First-principles data

Experimentally, unstrained SiO2 (quartz, P3121) has a band gap of 9.0 eV (approximate). When α-cristobalite silicon(IV) oxide [No. 92] (-1.5% uniaxial strain along [001], other dimensions held) is calculated with PBE, the theoretical electronic band gap is 5.51 eV.
We ran r2SCAN on hexagonal NbSiC₂ [No. 186] (at 8 GPa) and found that its theoretical electronic band gap is 0.00 eV.